Calculated properties

Cl at a vacancy of Al near Al on Zr's site in ZrAl in Cmcm was studied in PBEsol (remark: not checked against measurements; may depend on the cell's size), where its formation energy relative to that of off-center Cl on Zr's site equals -0.93 eV.